Formula; Case; Method; Remark; Result
NH2/NH-terminated β-Si3N4(0001) (6.0 NH2/nm², 6.0 NH/nm²); etch step (*N)2(*NH)Si(CH3) + HF(g) + H2O(g) → (*N)2SiF(CH3)···*NH2 + H2O(g) (HF adding across the Si-N back bond (to *NH), with H2O as the proton's relay), periodic slab with a lateral area of 1.50 nm²; HSE06-D3(BJ)//r2SCAN+rVV10; -; "theoretical gap of the thin slab with its surface states (before the step) 4.18 eV; highest occupied level of the slab (before the step, relative to vacuum) -4.92 eV; lowest unoccupied level of the slab (before the step, relative to vacuum) -0.74 eV; theoretical gap of the thin slab with its surface states (after the step, with any gaseous product gone) 4.26 eV; highest occupied level of the slab (after the step, with any gaseous product gone, relative to vacuum) -5.07 eV; lowest unoccupied level of the slab (after the step, with any gaseous product gone, relative to vacuum) -0.81 eV"
(101) surface of α-cristobalite SiO2 with 4.9 Q³ silanols per nm²; "reaction Mg-O-H* + SiMe3(NMe2) → Mg-O-SiMe3* + HNMe2 (next cycle's ligand exchange; following O-H* + MgCp2 → O-Mg(C5H5)* + CpH and then O-Mg(C5H5)* + H2O → O-Mg(OH)* + CpH; the grafted Mg is bonded to two O and one OH of the surface), periodic cell with a 1.63 nm² cross section"; HSE06-D3(BJ)//r2SCAN+rVV10; "the reference surface relaxed to a lower form; the saddle covers only part of the step; the starting fragment isn't quite the equation's"; theoretical gap of the thin slab with its surface states (at the transition state) 5.74 eV
Ge(110), with one F on each top Ge atom; "etch step (*Ge)(*GeF)GeF2 + HF(g) → (*GeF)GeF3 + *GeH (HF breaking the Ge-Ge back bond; once the site has reacted with 1 F2), 1.36 nm² cell"; HSE06-D3(BJ)//r2SCAN+rVV10; its k-points omit Γ, so the gap may be too wide; "theoretical gap of the thin slab with its surface states (before the step) 2.38 eV; highest occupied level of the slab (before the step, relative to vacuum) -7.91 eV; lowest unoccupied level of the slab (before the step, relative to vacuum) -5.54 eV; theoretical gap of the thin slab with its surface states (with the products adsorbed) 2.35 eV"
slab of Si(111) whose top-layer atoms are each capped with one F; "etch step Cl2(g) → Cl (on a further Si) + Cl (on a further Si), with the surface's Si-Si and Si-Si parted, and Si-F formed (the first reaction of Cl2 near the Si-Si back bond of (*Si)SiF3; once the site has reacted with 2 F2), periodic slab with a lateral area of 1.15 nm²"; HSE06-D3(BJ)//r2SCAN+rVV10; "a ligand bridges two atoms, which the equation doesn't show; an adsorbed atom starts beneath the surface; its k-points omit Γ, so the gap may be too wide"; theoretical gap of the thin slab with its surface states (with the products adsorbed) 1.91 eV
Si0.5Ge0.5(100)-(2×1), with one Cl on each dimer atom; "etch step (*Si)GeCl3 → *SiCl + GeCl2(g) (GeCl2 leaving; once the site has reacted with 2 HCl), at the Ge that starts bonded to Cl at 2.15, Cl at 2.15, Cl at 2.15 and Si at 2.43 Å, whose 2.15 Å bond breaks, whose 2.43 Å bond breaks, 1.22 nm² cell"; HSE06-D3(BJ)//r2SCAN+rVV10; "includes the strain of a crowded layer; its k-points omit Γ, so the gap may be too wide; may include the relief of strain in an etched pit; one random arrangement of the alloy"; "theoretical gap of the thin slab with its surface states (after the step, with any gaseous product gone) 2.02 eV; highest occupied level of the slab (after the step, with any gaseous product gone, relative to vacuum) -6.53 eV; lowest unoccupied level of the slab (after the step, with any gaseous product gone, relative to vacuum) -4.51 eV"